With DFT (r2SCAN), we obtain for La$_{2}$PtSi (Amm2) a net moment of 0.0 μB/atom.
Calculations on Bi$_{5}$Cu$_{4}$S$_{10}$ (C2/m) with DFT (r2SCAN) yield a net moment of 0.0 μB/atom.
With PBE0, we obtain for Ga$_{15}$CrSi$_{16}$O$_{48}$ (Cm) (remark: the magnetic order is undecided) a net moment of 0.0 μB/atom.
With DFT (r2SCAN), we obtain for lutetium molybdate (C2/c) a net moment of 0.0 μB/atom.